## Ge4SeTe3 (C2/m), under 4 GPa
r²SCAN results
longest Se–neighbour distance in the first coordination sphere: 2.807 Å
ΔV/V: -6.259 %